First-principles data

Compound; Space group; Functional; Result
rhombohedral Cl18Nb6Y; R-3, No. 148; r2SCAN+rVV10; "VBM offset between the two spin channels 1.05 eV; absolute difference between majority- and minority-spin CBM energies 0.78 eV"
tetragonal Al8Pd4Y; I4/mmm, No. 139; r²SCAN; "interband ε2 at 0.5 eV 55; interband ε2 at 0.75 eV 30; interband ε2 at 1 eV 32; interband ε2 at 1.25 eV 31; interband ε2 at 1.5 eV 27; interband ε2 at 2 eV 18"
triclinic Cs2F6RbTi; P-1, No. 2; r2SCAN+U; electron band mass 18.00 m0
orthorhombic BaCe2MnN4; Cmcm, No. 63; HSE; theoretical E_gap 0.90 eV
rhombohedral Fe9LaTa2; R-3m, No. 166; r²SCAN; ΔHf 0.04 eV per atom
triclinic KC6O3NH2Cl2; P-1, No. 2; r2SCAN+rVV10; "nitrogen 2p occupation number per atom 1.9; occupied N 2p band centre relative to the VBM -8.61 eV; hydrogen 1s occupation number per atom 0.6; occupied H 1s band centre relative to the VBM -6.46 eV; chlorine 3p occupation number per atom 5.0; occupied Cl 3p band centre relative to the VBM -3.77 eV"
orthorhombic GeNi2; Pnma, No. 62; r²SCAN; "reflectivity at 450 nm 44 %; reflectivity at 550 nm 51 %; reflectivity at 633 nm 52 %; reflectivity at 650 nm 53 %"
Pd6Ga2Al; P42/mnm; r²SCAN; "bare plasma frequency ωpl 5.10 eV; √⟨v_F²⟩ 6.64 ×10⁵ m/s; λ × ρ0 14.1 ×10⁻¹⁶ Ω m²; lowest free-carrier plasma energy 4.70 eV; largest principal plasma frequency 5.29 eV; resistivity–mean free path product along the best axis 13.5 ×10⁻¹⁶ Ω m²"